DFT results

hexagonal Bi₃Y₈SbS₆ in P6̄m2, No. 187 was studied in r2SCAN (remark: doubtful: it includes the strain energy of another functional's geometry), where its E_mix (ref. Y₄Sb₂S₃ and Y₄Bi₂S₃, both P6̄m2) equals 4.748 meV atom⁻¹.